Computed values

At the r²SCAN ΔSCF on r²SCAN+rVV10 geometries level, a Si atom (bonded to 4 O) of intact adsorbed Si(OEt)4 on Ru(0001), with a quarter layer of O in hcp hollows (2×2) (coverage 0.99 per nm²) (remark: not checked against measurements) shows an initial-state part of the Si 2p3/2 shift (relative to Si bonded to 4 O in gaseous Si(OEt)4, after adding the adsorbate-free surface's work function) of 2.17 eV.
According to r²SCAN ΔSCF on r²SCAN+rVV10 geometries, a Si atom (bonded to 3 C and Cl) of intact adsorbed SiMe3Cl on bare NiSi(010), in the setting Pnma, whose b is the shortest axis (coverage 0.89 per nm²) (remark: its lab check passed, but had no case like this; the thin slab distorts; the surface is metastable, as it has a lower form; at best metastable, as a reacted form is lower) has an initial-state part of the Si 2p3/2 shift (relative to the substrate's own line) of 0.20 eV.
At the r²SCAN ΔSCF on r²SCAN+rVV10 geometries level, a surface Si atom (bonded to 2 Si and Ge; 0.9 Å below the surface's top heavy atom) of p(2×2) asymmetric-dimer phase of clean Si0.5Ge0.5(100) (remark: one random arrangement of the alloy) shows an initial-state part of the Si 2p3/2 shift (relative to the substrate's own line) of 0.39 eV.
At the r²SCAN ΔSCF on r²SCAN+rVV10 geometries level, a Si atom (bonded to 3 H and N) of intact adsorbed SiH3(NiPr2) on pristine RuAl(110) (θ = 1.00 nm⁻²) (remark: not checked against measurements; at best metastable, as a reacted form is lower) shows an initial-state part of the Si 2p3/2 shift (relative to Si bonded to 3 H and N in gaseous SiH3(NiPr2), after adding the adsorbate-free surface's work function) of 1.03 eV.